First-principles data

* a regular Hf-O bond near the interface of amorphous HfO2 on amorphous SiO2, 2.1 Å into the amorphous HfO2 from interface 1, total charge 0, reaction: among the atoms of Hf-O + NH3, a step that breaks Hf-O, Hf-O, Hf-O, Hf-O, Hf-O, Hf-O, Hf-O and N-H and forms Hf-O, Hf-N, Hf-O and O-H: r2SCAN+rVV10 (remark: one path at one site in one model; a more direct path may be much lower; an end point may not be fully relaxed; more than one step, with one saddle converged; not checked against measurements) energy of the transition state with respect to the neutral site plus free NH3 1.88 eV
* a regular In-O bond near the interface of amorphous Al2O3 on amorphous InGaZnO4, 2.0 Å into the amorphous InGaZnO4 from interface 1, total charge 0, reaction: In-O + NH3 → In-NH2 + H-O: RPBE (remark: one path at one site in one model; the bonds that change differ from those named; an end point may not be fully relaxed; more than one step, with one saddle converged; not checked against measurements) energy of the transition state with respect to the neutral site plus free NH3 2.09 eV